Computed values

* IrTiO4 [Cmmm]: BLYP near-Fermi-level density of states (DOS, window half-width ≈ 0.4 eV) 0.385 states/eV per atom
* ZnCdS2 [R3m], (11-20)-oriented surface, 5.9 Å thick: GGA-PBEsol calculated band gap E_g 2.17 eV